Q: What does PBEsol on HSE06 geometries give for the (Mg_Al–N_O) defect complex in alpha-alumina (R3̄c, No. 167) (q = 0, S = 1, approximate C1 symmetry)?
A: The total spin population on the Al atoms is 0.03 electrons, the total spin population on the Mg atoms is 0.02 electrons, the total spin population on the N atoms is 1.42 electrons and the total spin population on the O atoms is 0.53 electrons.

Q: What does DFT-HSE06 give for the (B_Al–C_N) defect complex in aluminum nitride (q = +2, S = 1/2, approximate Cs symmetry)?
A: The total spin population on the Al atoms is 0.14 electrons, the total spin population on the B atoms is 0.00 electrons, the total spin population on the C atoms is 0.63 electrons and the total spin population on the N atoms is 0.23 electrons.